Relaxed structures from a DFT study of N on O's site near the interface of amorphous HfO2 on amorphous InGa3Zn2O8

They can include metastable forms and reference structures, such as a clean host or a free molecule. Learned potentials proposed many of the starting structures, and made any amorphous part.

A periodic cell (Ga30Hf40In10NO159Zn20, charge +2, net moment 1 μB), relaxed in r2SCAN:
260
Lattice="11 0 0 0 11 0 0 0 25.96" pbc="T T T"
Ga 0.859 4.797 0.239
O 0.636 1.316 0.349
Ga 1.836 9.332 0.546
O 4.315 10.979 0.65
O 4.53 5.713 0.72
O 0.552 8.034 0.807
O 3.484 8.45 0.897
Zn 4.793 1.881 0.986
O 10.292 5.808 0.954
In 9.699 2.454 1.067
O 7.704 9.949 1.315
Zn 7.294 0.84 1.735
O 1.865 5.512 1.682
O 7.196 5.868 1.707
Zn 7.096 7.97 1.78
In 9.807 9.808 1.8
O 1.069 10.367 1.908
Ga 1.423 1.319 2.084
Zn 5.743 4.574 2.086
Ga 4.536 9.784 2.099
O 3.18 2.046 2.156
O 6.228 2.625 2.164
O 0.606 3.079 2.316
Ga 0.54 6.778 2.268
O 9.047 7.772 2.318
O 9.35 0.862 2.421
Ga 8.904 5.613 2.546
In 3.502 6.781 2.453
O 8.888 3.726 2.554
Zn 2.684 3.857 2.693
O 5.27 8.089 2.851
O 5.8 0.068 3.006
O 1.749 7.863 3.147
O 4.285 4.928 3.382
O 3.371 10.197 3.467
O 10.607 5.82 3.558
Zn 4.09 1.046 3.691
Zn 7.551 2.894 3.661
Ga 1.532 9.682 3.693
Ga 0.204 4.094 3.843
O 10.337 9.658 3.939
O 1.2 0.818 3.999
O 8.185 6.055 4.314
In 10.107 0.832 4.429
In 9.074 7.972 4.464
Ga 6.769 10.693 4.511
O 1.934 4.297 4.55
Ga 5.507 7.881 4.707
O 7.127 8.926 4.706
O 8.046 1.036 4.899
O 3.563 6.953 4.868
O 10.275 3.009 4.995
O 3.749 2.056 5.241
O 6.706 3.548 5.231
Ga 3.5 5.091 5.152
O 1.666 9.368 5.549
Ga 7.278 5.217 5.647
O 5.956 6.477 5.777
In 1.931 1.356 5.928
O 5.924 0.353 6.021
Ga 2.845 8.12 6.078
Zn 5.098 2.952 6.239
O 4.646 8.788 6.349
O 10.859 0.345 6.422
O 9.736 7.973 6.425
Zn 0.066 9.335 6.624
Ga 7.504 1.3 6.732
Ga 10.429 3.516 6.752
O 4.083 4.582 6.843
Ga 4.773 10.484 7.122
O 10.597 5.265 7.227
O 3.06 0.118 7.32
O 1.017 2.694 7.261
O 7.982 5.267 7.386
Zn 5.719 7.359 7.427
O 9.06 2.417 7.476
Ga 9.174 6.693 7.605
O 6.363 2.406 7.715
O 2.145 7.518 7.666
O 8.306 10.878 7.76
Ga 9.985 0.745 7.99
Zn 1.038 5.981 8.131
O 7.433 7.805 8.293
O 0.494 9.8 8.563
O 5.731 10.568 8.721
Ga 4.256 4.743 8.755
Ga 2.222 10.437 8.813
Zn 1.762 2.691 8.942
In 7.747 3.621 8.886
O 4.622 6.78 8.92
Ga 7.459 9.591 8.87
O 3.807 2.929 9.129
Zn 5.485 1.617 9.224
O 10.276 7.092 9.16
Ga 2.913 7.529 9.411
O 2.449 5.584 9.508
O 6.017 4.666 9.57
O 3.507 9.323 9.557
O 10.276 1.088 9.723
O 2.052 0.866 9.903
Ga 10.823 8.828 9.993
In 6.399 6.668 10.149
O 9.258 4.227 10.181
O 8.981 9.608 10.207
O 7.481 1.939 10.395
Ga 9.707 5.956 10.548
O 1.425 7.917 10.611
O 6.489 8.98 10.553
O 1.301 3.312 10.709
Ga 4.902 10.034 10.66
Ga 8.871 0.775 10.857
O 4.952 0.945 10.998
O 8.271 6.904 11.097
In 3.24 2.208 11.152
Zn 0.748 0.5 11.286
Ga 1.967 5.059 11.296
O 0.095 5.463 11.644
Ga 8.044 8.704 11.624
O 3.583 4.196 11.697
In 10.418 3.324 11.798
O 0.092 9.661 11.831
Zn 6.37 2.069 12.007
O 5.421 6.588 11.978
O 10.215 1.322 12.272
O 4.467 9.447 12.351
Ga 1.094 8.113 12.511
N 8.177 10.918 12.495
O 2.337 0.98 12.637
Ga 4.978 4.962 12.576
O 2.096 6.414 12.816
O 7.226 0.596 13.168
O 5.894 3.477 13.175
Zn 5.682 8.149 13.182
O 7.619 8.406 13.348
Zn 9.939 10.468 13.348
O 1.06 3.581 13.408
O 10.561 7.425 13.418
Zn 3.272 10.332 13.447
O 9.501 4.271 13.562
Hf 0.184 5.482 13.826
O 2.06 8.703 14.095
Hf 1.877 2.032 14.332
O 4.215 5.266 14.281
Zn 8.975 7.627 14.519
Hf 3.127 6.936 14.667
O 4.949 7.785 14.936
O 0.083 10.524 14.857
O 5.18 1.741 15.13
O 2.827 0.107 15.159
Hf 5.091 3.737 15.245
Hf 6.966 0.773 15.331
O 1.6 5.717 15.303
O 8.522 2.158 15.417
O 5.65 10.24 15.449
O 2.997 3.119 15.538
Hf 8.723 4.185 15.502
O 6.886 4.859 15.533
O 8.488 10.531 15.53
O 10.013 5.798 15.56
O 0.686 1.841 15.872
O 7.968 7.665 16.148
Hf 1.308 9.446 16.082
Hf 9.942 0.771 16.168
Hf 6.17 8.537 16.449
Hf 4.231 0.233 16.622
O 2.66 7.798 16.55
O 10.914 7.997 16.636
O 10.995 3.959 17.02
Hf 0.572 6.058 17.021
O 5.264 3.929 17.228
Hf 1.82 3.01 17.287
O 6.087 1.016 17.462
O 8.42 4.238 17.546
O 10.412 10.304 17.537
O 5.4 7.041 17.589
O 2.395 10.335 17.578
Hf 6.777 5.458 17.834
Hf 9.115 8.409 17.763
O 4.868 9.609 17.843
O 9.464 1.692 17.933
O 3.495 1.793 17.878
O 7.451 9.532 17.949
O 2.15 4.893 17.987
Hf 3.599 7.972 18.433
O 1.026 1.737 18.682
O 8.177 6.772 18.664
Hf 9.986 3.562 18.804
O 10.682 5.716 18.849
Hf 5.269 2.706 18.853
O 1.608 7.523 18.976
Hf 10.117 0.345 19.299
Hf 6.491 10.862 19.268
Hf 2.627 0.458 19.403
O 6.121 4.616 19.508
O 10.09 8.366 19.545
O 3.785 6.369 19.676
O 6.945 1.974 19.771
O 4.647 0.815 19.882
Hf 1.721 5.611 19.922
O 3.229 9.369 20.026
O 0.827 10.654 20.146
O 8.393 10.72 20.124
O 0.692 3.881 20.237
O 8.799 4.44 20.167
Hf 9.407 6.416 20.41
O 9.861 2.018 20.48
O 4.192 3.344 20.452
Hf 0.919 8.679 20.575
O 6.149 9.7 20.947
O 2.355 1.585 21.151
Hf 4.704 5.259 21.213
Hf 7.578 3.224 21.274
O 0.37 6.713 21.26
O 8.045 7.636 21.307
Hf 0.546 2.331 21.52
O 2.613 5.502 21.74
Hf 8.125 9.565 21.84
Hf 4.35 8.996 21.855
O 10.289 9.437 21.928
O 6.604 4.847 22.016
O 5.274 7.131 21.993
Hf 4.184 1.99 22.082
O 2.293 8.347 22.129
O 9.104 5.625 22.393
O 6.2 2.09 22.474
O 4.182 10.923 22.493
O 8.651 2.816 22.941
O 4.221 3.95 22.926
Hf 7.237 6.622 22.933
O 0.449 3.494 23.108
Hf 1.625 6.678 23.101
O 0.431 0.923 23.209
O 7.245 8.647 23.508
O 8.698 10.723 23.489
Hf 10.692 10.128 23.752
Hf 9.615 4.388 23.895
O 0.326 8.158 23.946
O 3.172 1.686 24.021
O 4.3 8.889 23.987
Hf 7.098 2.167 24.396
O 3.122 6.337 24.393
O 0.318 5.754 24.527
O 5.817 5.939 24.467
O 6.066 0.27 24.634
Hf 1.254 2.174 24.648
Hf 3.929 10.821 24.552
O 8.538 6.439 24.679
Hf 4.142 4.465 24.83
O 1.925 10.245 24.927
O 8.036 3.862 25.122
Hf 7.509 9.952 25.156
O 5.424 2.97 25.39
Hf 10.204 7.325 25.4
Hf 4.663 7.439 25.351
O 10.668 3.467 25.505
O 2.326 3.801 25.479
O 9.619 9.382 25.505
Zn 7.215 5.45 25.818
O 8.182 1.223 25.865
O 6.313 8.368 25.95

A periodic cell (Ga30Hf40In10NO159Zn20, charge +2, net moment 1 μB), relaxed in r2SCAN:
260
Lattice="11 0 0 0 11 0 0 0 25.96" pbc="T T T"
Ga 0.865 4.793 0.25
O 0.652 1.324 0.355
Ga 1.838 9.351 0.558
O 4.302 10.982 0.648
O 4.534 5.714 0.72
O 0.501 8.097 0.845
O 3.479 8.453 0.894
Zn 4.804 1.876 1.002
O 10.31 5.82 0.952
In 9.708 2.456 1.063
O 7.724 9.948 1.308
Zn 7.313 0.838 1.73
O 1.872 5.531 1.68
O 7.196 5.866 1.706
Zn 7.091 7.975 1.779
In 9.827 9.787 1.789
O 1.105 10.393 1.929
Ga 1.439 1.33 2.098
Zn 5.745 4.575 2.083
Ga 4.536 9.795 2.102
O 3.197 2.051 2.175
O 6.25 2.636 2.151
O 0.628 3.101 2.3
Ga 0.548 6.795 2.273
O 9.027 7.76 2.329
O 9.377 0.855 2.397
In 3.509 6.788 2.457
O 8.907 3.735 2.553
Ga 8.902 5.627 2.553
Zn 2.693 3.862 2.703
O 5.272 8.095 2.849
O 5.797 0.079 2.978
O 1.764 7.877 3.139
O 4.289 4.931 3.384
O 3.392 10.194 3.494
O 10.611 5.837 3.557
Zn 4.068 1.044 3.735
Zn 7.553 2.906 3.651
Ga 1.548 9.694 3.709
Ga 0.208 4.11 3.825
O 10.342 9.652 3.923
O 1.221 0.842 4.026
O 8.189 6.044 4.326
In 10.116 0.824 4.403
In 9.062 7.976 4.469
Ga 6.754 10.691 4.486
O 1.929 4.311 4.562
Ga 5.497 7.885 4.712
O 7.116 8.93 4.703
O 8.034 1.04 4.841
O 3.571 6.959 4.862
O 10.297 3.006 4.971
O 6.711 3.533 5.244
Ga 3.503 5.098 5.154
O 3.719 2.101 5.255
O 1.661 9.342 5.553
Ga 7.276 5.213 5.659
O 5.958 6.48 5.78
O 5.867 0.385 5.96
In 1.903 1.452 5.987
Ga 2.845 8.108 6.088
Zn 5.062 2.982 6.276
O 10.85 0.339 6.391
O 9.716 7.99 6.428
O 4.636 8.798 6.351
Ga 7.438 1.374 6.638
Zn 0.072 9.32 6.627
Ga 10.393 3.544 6.718
O 4.068 4.616 6.855
Ga 4.74 10.513 7.096
O 10.602 5.287 7.209
O 3.022 0.137 7.329
O 9.002 2.443 7.388
O 0.954 2.739 7.352
O 7.998 5.271 7.39
Zn 5.691 7.35 7.436
Ga 9.188 6.7 7.61
O 6.352 2.43 7.698
O 2.143 7.474 7.661
O 8.21 10.881 7.652
Ga 9.849 0.726 7.864
Zn 1.12 5.859 8.082
O 7.414 7.817 8.288
O 0.475 9.772 8.554
O 5.701 10.576 8.691
Ga 4.257 4.705 8.78
Ga 7.411 9.612 8.826
Ga 2.191 10.429 8.811
In 7.738 3.62 8.891
O 4.608 6.777 8.935
O 3.951 2.896 9.139
Zn 5.52 1.608 9.234
Zn 0.871 2.34 9.178
O 10.249 7.104 9.18
Ga 2.9 7.516 9.413
O 2.446 5.562 9.525
O 3.484 9.323 9.548
O 10.212 1.203 9.554
O 6.046 4.699 9.58
O 1.906 0.786 9.977
Ga 10.815 8.81 9.988
In 6.404 6.692 10.146
O 9.254 4.223 10.199
O 8.954 9.711 10.164
O 7.471 1.913 10.373
O 6.472 8.997 10.534
Ga 9.694 5.96 10.563
O 1.427 7.92 10.628
Ga 4.874 10.03 10.657
Ga 8.895 0.757 10.81
O 1.211 3.297 10.766
O 4.911 0.914 11.004
In 3.178 2.218 10.978
O 8.281 6.96 11.098
Ga 1.926 5.049 11.293
Zn 0.834 0.356 11.556
Ga 8.029 8.77 11.596
O 3.509 4.158 11.737
O 0.072 5.473 11.679
In 10.352 3.332 11.893
O 0.006 9.591 11.861
Zn 6.319 2.04 11.99
O 5.408 6.569 11.966
O 10.207 1.29 12.179
O 4.455 9.401 12.341
Ga 4.944 4.937 12.539
Ga 1.084 8.093 12.529
N 8.147 10.937 12.475
O 2.398 0.999 12.637
O 2.081 6.402 12.839
O 7.206 0.614 13.163
O 5.897 3.485 13.151
Zn 5.688 8.116 13.168
O 7.616 8.432 13.325
O 1.015 3.561 13.464
O 10.572 7.42 13.481
Zn 3.337 10.337 13.459
Zn 9.792 10.395 13.473
O 9.474 4.303 13.595
Hf 0.198 5.486 13.865
O 2.076 8.699 14.098
Hf 1.945 2.049 14.329
O 4.238 5.272 14.273
Zn 8.948 7.619 14.485
Hf 3.142 6.931 14.669
O 0.147 10.549 14.823
O 4.965 7.788 14.935
O 5.233 1.751 15.106
O 2.881 0.111 15.152
Hf 5.129 3.749 15.23
Hf 6.994 0.777 15.349
O 1.628 5.707 15.326
O 8.551 2.171 15.441
O 8.585 10.563 15.374
O 3.048 3.137 15.545
Hf 8.742 4.195 15.543
O 5.696 10.239 15.46
O 6.908 4.879 15.558
O 10.043 5.789 15.605
O 0.751 1.836 15.873
O 7.988 7.674 16.13
Hf 1.331 9.447 16.063
Hf 10.002 0.799 16.151
Hf 6.183 8.521 16.445
Hf 4.26 0.226 16.63
O 2.685 7.79 16.555
O 10.946 8.002 16.643
O 0.025 3.949 17.038
Hf 0.609 6.068 17.044
O 5.291 3.921 17.23
Hf 1.855 3.017 17.291
O 6.115 1.017 17.451
O 10.423 10.309 17.505
O 8.433 4.231 17.579
O 5.417 7.032 17.598
O 2.424 10.333 17.566
Hf 6.786 5.446 17.849
Hf 9.141 8.399 17.751
O 4.899 9.601 17.849
O 9.494 1.69 17.924
O 3.522 1.788 17.87
O 7.494 9.561 17.898
O 2.179 4.894 18.004
Hf 3.616 7.963 18.438
O 1.058 1.735 18.675
O 8.192 6.775 18.659
Hf 10.014 3.555 18.817
Hf 5.284 2.7 18.856
O 10.698 5.709 18.859
O 1.623 7.509 18.972
Hf 10.13 0.332 19.284
Hf 6.509 10.853 19.258
Hf 2.643 0.454 19.396
O 6.146 4.598 19.527
O 10.108 8.37 19.536
O 3.802 6.365 19.686
O 6.961 1.963 19.767
O 4.665 0.804 19.864
Hf 1.737 5.602 19.936
O 3.238 9.362 20.023
O 0.841 10.647 20.131
O 8.408 10.707 20.111
O 0.714 3.871 20.245
O 8.828 4.435 20.189
Hf 9.42 6.417 20.415
O 9.888 2 20.468
O 4.204 3.339 20.456
Hf 0.937 8.675 20.572
O 6.162 9.695 20.933
O 2.37 1.572 21.15
Hf 4.713 5.257 21.228
Hf 7.574 3.23 21.268
O 0.382 6.712 21.261
O 8.053 7.636 21.304
Hf 0.56 2.314 21.524
O 2.626 5.5 21.751
Hf 8.136 9.566 21.835
Hf 4.362 8.997 21.855
O 10.304 9.428 21.927
O 6.614 4.851 22.027
O 5.283 7.132 21.995
Hf 4.191 1.991 22.091
O 2.307 8.346 22.126
O 9.117 5.644 22.405
O 6.206 2.091 22.472
O 4.198 10.923 22.491
O 8.66 2.82 22.926
O 4.231 3.95 22.933
Hf 7.245 6.63 22.94
O 0.458 3.488 23.106
Hf 1.635 6.68 23.108
O 0.44 0.921 23.211
O 7.243 8.656 23.498
O 8.705 10.727 23.477
Hf 10.701 10.125 23.751
Hf 9.629 4.382 23.884
O 3.178 1.685 24.019
O 0.351 8.16 23.957
O 4.302 8.889 23.986
Hf 7.102 2.172 24.394
O 3.129 6.337 24.398
O 0.327 5.753 24.526
O 5.823 5.945 24.47
O 6.069 0.275 24.638
Hf 3.933 10.82 24.554
Hf 1.263 2.173 24.653
O 8.537 6.464 24.688
Hf 4.151 4.467 24.841
O 1.925 10.25 24.929
O 8.043 3.872 25.105
Hf 7.517 9.956 25.151
O 5.43 2.969 25.394
Hf 10.213 7.321 25.397
Hf 4.665 7.444 25.355
O 10.673 3.47 25.502
O 2.334 3.801 25.484
O 9.617 9.382 25.483
Zn 7.225 5.453 25.818
O 8.192 1.23 25.855
O 6.313 8.38 25.948

A periodic cell (Ga30Hf40In10NO159Zn20, charge +3), relaxed in r2SCAN:
260
Lattice="11 0 0 0 11 0 0 0 25.96" pbc="T T T"
Ga 0.858 4.793 0.27
O 0.648 1.324 0.353
Ga 1.845 9.346 0.554
O 4.315 10.985 0.649
O 4.535 5.723 0.713
O 0.535 8.069 0.836
O 3.491 8.459 0.898
Zn 4.8 1.88 0.998
O 10.303 5.814 0.967
In 9.687 2.468 1.062
O 7.726 9.945 1.32
O 1.874 5.543 1.692
O 7.205 5.876 1.694
Zn 7.314 0.835 1.75
Zn 7.104 7.978 1.774
In 9.833 9.799 1.792
O 1.097 10.388 1.919
Zn 5.762 4.576 2.048
Ga 1.438 1.335 2.087
Ga 4.562 9.796 2.102
O 3.195 2.056 2.168
O 6.237 2.636 2.165
O 0.632 3.115 2.288
Ga 0.547 6.802 2.29
O 9.052 7.77 2.318
O 9.386 0.858 2.387
In 3.517 6.805 2.439
Ga 8.903 5.622 2.545
O 8.891 3.732 2.572
Zn 2.693 3.87 2.676
O 5.305 8.093 2.843
O 5.817 0.072 2.99
O 1.761 7.883 3.164
O 4.313 4.917 3.349
O 3.405 10.218 3.472
O 10.598 5.839 3.57
Zn 4.1 1.065 3.721
Zn 7.518 2.918 3.667
Ga 1.574 9.711 3.694
Ga 0.222 4.119 3.817
O 10.34 9.663 3.94
O 1.224 0.838 4.012
O 8.153 6.07 4.305
In 10.114 0.827 4.388
O 1.938 4.369 4.545
In 9.074 7.976 4.458
Ga 6.754 10.668 4.508
Ga 5.538 7.821 4.707
O 7.127 8.907 4.743
O 8.022 1.052 4.809
O 3.638 6.978 4.794
O 10.333 2.983 4.952
Ga 3.556 5.111 5.082
O 3.72 2.148 5.227
O 6.732 3.53 5.316
O 1.729 9.398 5.547
Ga 7.348 5.223 5.696
O 5.929 6.39 5.822
O 5.849 0.409 5.952
In 1.932 1.403 5.965
Ga 2.872 8.102 6.035
Zn 5.006 3 6.322
O 4.655 8.802 6.334
O 10.858 0.341 6.388
O 9.819 7.936 6.387
Ga 7.406 1.46 6.576
Zn 0.11 9.326 6.566
Ga 10.451 3.488 6.698
O 3.78 4.622 6.898
O 10.963 5.188 7.123
Ga 4.763 10.505 7.101
O 3.069 0.178 7.34
O 1.05 2.736 7.347
O 8.269 5.261 7.336
O 9.017 2.459 7.359
Zn 5.691 7.398 7.423
Zn 1.837 5.234 7.537
Ga 9.673 6.498 7.477
O 2.212 7.268 7.517
O 8.15 10.92 7.576
O 6.342 2.474 7.703
Ga 9.793 0.711 7.815
O 7.269 7.912 8.37
O 0.588 9.663 8.49
O 5.678 10.602 8.736
Ga 7.368 9.684 8.808
Ga 2.247 10.429 8.802
In 7.785 3.632 8.863
Ga 4.333 4.671 8.896
O 4.641 6.718 8.915
Zn 0.855 2.274 9.169
O 4.019 2.856 9.179
O 10.21 7.094 9.185
Zn 5.56 1.591 9.265
Ga 2.921 7.397 9.268
O 2.559 5.403 9.441
O 10.206 1.186 9.489
O 3.5 9.257 9.486
O 6.132 4.721 9.569
Ga 0.112 8.59 9.878
O 1.879 0.731 10.003
In 6.421 6.751 10.122
O 9.289 4.197 10.182
O 8.751 9.92 10.168
O 7.435 1.924 10.368
Ga 9.711 5.933 10.547
O 1.592 7.673 10.592
Ga 8.86 0.764 10.739
O 1.208 3.258 10.75
O 6.413 8.953 10.698
Ga 4.833 9.993 10.67
In 3.146 2.181 10.988
O 4.894 0.893 11.064
O 8.308 6.922 11.133
Ga 1.926 5.038 11.19
Ga 8.125 8.722 11.482
Zn 0.728 0.257 11.569
O 0.048 9.415 11.607
O 3.499 4.162 11.731
O 0.107 5.456 11.658
In 10.36 3.322 11.893
Zn 6.253 2.123 11.96
O 5.51 6.576 12.001
O 10.106 1.281 12.114
O 4.377 9.39 12.354
Ga 4.909 4.983 12.55
Ga 1.099 8.046 12.502
O 2.295 0.966 12.635
N 8.234 0.243 12.697
O 2.088 6.394 12.873
Zn 5.732 8.194 13.1
O 5.856 3.523 13.161
O 7.327 0.884 13.27
O 7.897 8.675 13.297
Zn 3.256 10.334 13.448
O 1.001 3.538 13.459
O 10.58 7.389 13.454
O 9.486 4.317 13.588
Hf 0.245 5.472 13.85
Zn 9.337 10.033 13.892
O 2.025 8.716 14.091
Hf 1.945 2.051 14.327
O 4.221 5.321 14.287
Zn 9.001 7.432 14.546
Hf 3.141 6.982 14.671
O 10.982 10.455 14.841
O 4.997 7.857 14.872
O 5.222 1.792 15.131
O 2.818 0.11 15.15
Hf 5.11 3.794 15.227
O 1.627 5.738 15.343
O 8.561 2.196 15.451
Hf 8.741 4.212 15.538
O 6.905 4.901 15.54
O 5.671 10.324 15.497
O 3.031 3.152 15.552
O 10.021 5.826 15.58
O 8.448 10.604 15.584
Hf 6.928 0.91 15.677
O 0.745 1.808 15.857
O 7.959 7.741 16.102
Hf 1.268 9.449 16.069
Hf 9.991 0.824 16.176
Hf 6.147 8.571 16.44
O 2.675 7.84 16.543
Hf 4.159 0.224 16.645
O 10.904 8.008 16.659
O 10.991 3.957 17.004
Hf 0.584 6.083 17.053
O 5.3 3.917 17.228
Hf 1.825 3.03 17.291
O 6.06 1.054 17.536
O 10.402 10.331 17.536
O 8.408 4.249 17.568
O 5.386 7.054 17.567
O 2.361 10.369 17.567
Hf 6.76 5.47 17.85
Hf 9.094 8.435 17.772
O 4.835 9.623 17.846
O 9.44 1.699 17.937
O 3.489 1.8 17.888
O 2.15 4.896 18.008
O 7.428 9.571 17.965
Hf 3.585 7.974 18.444
O 8.171 6.795 18.642
O 1.009 1.759 18.674
Hf 9.986 3.573 18.82
Hf 5.245 2.74 18.892
O 10.669 5.708 18.853
O 1.591 7.511 18.957
Hf 10.096 0.352 19.309
Hf 6.471 10.868 19.343
Hf 2.603 0.475 19.424
O 6.087 4.647 19.522
O 10.08 8.388 19.542
O 3.777 6.389 19.695
O 6.922 1.991 19.796
O 4.626 0.834 19.913
Hf 1.716 5.61 19.947
O 3.193 9.38 20.022
O 8.781 4.453 20.165
O 0.806 10.669 20.151
O 8.379 10.737 20.156
O 0.678 3.888 20.253
Hf 9.401 6.422 20.416
O 9.844 2.032 20.48
O 4.153 3.367 20.465
Hf 0.916 8.686 20.574
O 6.139 9.703 20.977
O 2.334 1.598 21.16
Hf 4.699 5.274 21.237
Hf 7.585 3.229 21.299
O 0.363 6.723 21.255
O 8.038 7.639 21.303
Hf 0.524 2.336 21.543
O 2.606 5.51 21.756
Hf 4.327 8.997 21.874
O 10.297 9.429 21.94
Hf 8.142 9.563 21.865
O 6.604 4.852 22.024
O 5.271 7.142 22.006
Hf 4.173 1.999 22.095
O 2.283 8.35 22.129
O 9.107 5.627 22.391
O 6.191 2.103 22.483
O 4.162 10.929 22.494
O 4.221 3.962 22.936
Hf 7.242 6.627 22.939
O 8.655 2.821 22.956
O 0.45 3.51 23.118
Hf 1.62 6.68 23.121
O 0.429 0.934 23.218
O 7.267 8.646 23.52
O 8.712 10.729 23.496
Hf 10.708 10.13 23.768
Hf 9.617 4.402 23.911
O 3.175 1.698 24.028
O 0.337 8.16 23.964
O 4.296 8.899 23.988
Hf 7.09 2.172 24.407
O 3.124 6.347 24.397
O 0.32 5.758 24.543
O 5.825 5.949 24.467
O 6.065 0.274 24.627
Hf 3.929 10.832 24.558
Hf 1.257 2.185 24.658
O 8.553 6.432 24.678
Hf 4.139 4.473 24.843
O 1.921 10.25 24.927
O 8.046 3.858 25.142
Hf 7.518 9.968 25.167
O 5.424 2.979 25.402
Hf 10.209 7.327 25.415
Hf 4.672 7.449 25.35
O 10.669 3.472 25.511
O 2.328 3.809 25.497
O 9.626 9.387 25.503
Zn 7.22 5.453 25.81
O 8.173 1.218 25.867
O 6.313 8.388 25.947
